Calculated properties

Compound & Space group & Case & Functional & Remark & Electron effective mass [electron masses] \\
\hline
Al6N5As & R3 & +0.5% biaxial strain in the (0001) plane & HSE06 hybrid DFT & - & 0.26 \\
In3Al3P4As2 & P3m1 & +1% biaxial strain in the (0001) plane & DFT (PBEsol) & - & 0.09 \\
LiTlO & C2/m & - & r²SCAN+D3(BJ) & doubtful & 0.37 \\
Zn$_{4}$SSe$_{3}$ & Amm2 & -0.5% uniaxial deformation along [010] & DFT (PBEsol) & - & 0.11 \\